compound, system, theory, remark, energy of the 0/-1 transition level relative to the valence-band edge of Si0.75Ge0.25 [eV]
Si vacancy near the SiO2 interface with fully relaxed (001)-oriented Si0.75Ge0.25, "1.2 Å into the Si0.75Ge0.25 from interface 1, at a site bonded to 1 Ge + 1 O + 2 Si", r2SCAN meta-GGA, one site in one model; includes a wider rearrangement of the stack; its rebonding leaves an atom further out short of a bond; not converged with the cell's size; the same calculation in HSE06 missed its lab check, 0.56